Pt₃Cr deposited on amorphous hafnium silicate was studied in r²SCAN (remark: a learned potential made the glass; this method failed a lab check: effective work function on HfO₂), where its effective work function equals 5.16 eV. Within r2SCAN+rVV10 with HSE06 band edges, the Pm3̄m PdCu₃(100)/I4/mmm barium peroxide (001) interface (remark: this method failed a lab check: a barrier's change between two metals on one substrate) is found to have an electron barrier of 3.02 eV and a hole barrier of 0.835 eV. Within r2SCAN+rVV10, Fm-3m Cu(111) on Fd-3m Si(111) is found to have a shortest distance across of 2.31 Å and an interface dipole of 0.00490 eV. Zn₂InSbO₆ (R3, No. 146) was studied in G0W0 from r2SCAN, before the exciton, where its calculated band gap by G0W0, before the exciton equals 3.53 eV.